The ligand transfer F* + SiCl3(CH3) → Cl* + SiFCl2(CH3), which hands Cl to a top Si atom (originally bonded to 3 O and 1 F) on a-SiO2 with 4.1 F/nm² (1.45 nm² cell) was studied in transition-state theory on RPBE//r2SCAN+rVV10 (remark: r2SCAN+rVV10 missed its lab check on barriers; one patch of a glass that a learned potential made; the surface is metastable, as it has a lower form), where its lg(r/s⁻¹) per free surface site at 150 °C, starting from the gas at a pressure of 1 Torr equals -28.4, its lg(r/s⁻¹) per free surface site at 250 °C, starting from the gas at a pressure of 1 Torr equals -22.9 and its lg(r/s⁻¹) per free surface site at 350 °C, starting from the gas at a pressure of 1 Torr equals -19.1.
The etch step (*Ge)GeH(OH)2 + H2O(g) → *GeH + GeH(OH)3(g) (H2O breaking the last Ge-Ge back bond) on Ge(111), with one H on each top Ge atom (1.25 nm² cell) was studied in transition-state theory on HSE06-D3(BJ)//r2SCAN+rVV10 with a ωB97M-V cluster correction (remark: r2SCAN+rVV10 missed its lab check on barriers), where its log10 of the rate of passage through the TS in s⁻¹ per free site from the gas-phase reactant at 1 Torr and 25 °C equals -20.5, its log10 of the rate of passage through the TS in s⁻¹ per free site from the gas-phase reactant at 1 Torr and 250 °C equals -10.6, its log10 of the rate of passage through the TS in s⁻¹ per free site from the gas-phase reactant at 1 Torr and 600 °C equals -5.3, its base-10 logarithm of the first-order rate constant in s⁻¹ for reaction of the adsorbed reactant at 25 °C equals -15.5, its base-10 logarithm of the first-order rate constant in s⁻¹ for reaction of the adsorbed reactant at 250 °C equals -3.5 and its base-10 logarithm of the first-order rate constant in s⁻¹ for reaction of the adsorbed reactant at 600 °C equals 3.0.
The reaction CH3(g) + H* → CH4(g) (abstraction by a radical) at a surface N atom on InN (000-1) face covered with adsorbed hydrogen (H on three top atoms in four, 1.30 nm² cell) was studied in transition-state theory on RPBE//r2SCAN+rVV10 (remark: r2SCAN+rVV10 missed its lab check on barriers), where its log rate (base 10, s⁻¹ per free site) with the gas at 1 Torr as the initial state, at 400 °C equals 1.0, its log rate (base 10, s⁻¹ per free site) with the gas at 1 Torr as the initial state, at 550 °C equals 1.6 and its log rate (base 10, s⁻¹ per free site) with the gas at 1 Torr as the initial state, at 700 °C equals 2.0.
The etch step (*N)SiF3 + CHF3(g) → *N(CHF2) + SiF4(g) (CHF3 breaking the last Si-N back bond; once the site has reacted with 2 HF) on NH2/NH-terminated β-Si3N4(0001) (6.0 NH2/nm², 6.0 NH/nm²) (1.50 nm² cell) was studied in transition-state theory on HSE06-D3(BJ)//r2SCAN+rVV10 with a CCSD(T) cluster correction (remark: r2SCAN+rVV10 missed its lab check on barriers), where its log10 of the rate of passage through the TS in s⁻¹ per free site from the gas-phase reactant at 1 Torr and 25 °C equals -57.3, its log10 of the rate of passage through the TS in s⁻¹ per free site from the gas-phase reactant at 1 Torr and 250 °C equals -32.4, its log10 of the rate of passage through the TS in s⁻¹ per free site from the gas-phase reactant at 1 Torr and 600 °C equals -18.9, its base-10 logarithm of the first-order rate constant in s⁻¹ for reaction of the adsorbed reactant at 25 °C equals -51.4, its base-10 logarithm of the first-order rate constant in s⁻¹ for reaction of the adsorbed reactant at 250 °C equals -24.7 and its base-10 logarithm of the first-order rate constant in s⁻¹ for reaction of the adsorbed reactant at 600 °C equals -10.4.
The etch step (*Ge)2(*SiH)Ge• + CHF3(g) → (*Ge)2(*SiH)GeF + CHF2(g) (the dangling bond taking F from CHF3) on H-terminated Si0.5Ge0.5(100)-(2×1) with one H per dimer atom (1.22 nm² cell) was studied in transition-state theory on HSE06-D3(BJ)//r2SCAN+rVV10 (remark: this method missed its lab check on barriers; one random arrangement of the alloy; semilocal DFT tends to lower or remove radicals' barriers), where its log10 of the rate of passage through the TS in s⁻¹ per free site from the gas-phase reactant at 1 Torr and 25 °C equals -22.5, its log10 of the rate of passage through the TS in s⁻¹ per free site from the gas-phase reactant at 1 Torr and 250 °C equals -11.4, its log10 of the rate of passage through the TS in s⁻¹ per free site from the gas-phase reactant at 1 Torr and 600 °C equals -5.3, its base-10 logarithm of the first-order rate constant in s⁻¹ for reaction of the adsorbed reactant at 25 °C equals -14.5 and its base-10 logarithm of the first-order rate constant in s⁻¹ for reaction of the adsorbed reactant at 250 °C equals -2.7.
Within transition-state theory on RPBE//r2SCAN+rVV10, the reaction Si-H* + AlMe3 → Si-Me* + AlHMe2 (ligand's swap with surface hydrogen) on 2×1-reconstructed Si(100) surface with each dimer atom capped by a single hydrogen atom (1.18 nm² cell) (remark: not checked against measurements) is found to have a lg(r/s⁻¹) per vacant site for reaction from the gas phase at 100 °C and 1 Torr of -20.3, a lg(r/s⁻¹) per vacant site for reaction from the gas phase at 200 °C and 1 Torr of -16.1, a lg(r/s⁻¹) per vacant site for reaction from the gas phase at 300 °C and 1 Torr of -13.3 and a lg(r/s⁻¹) per vacant site for reaction from the gas phase at 400 °C and 1 Torr of -11.4.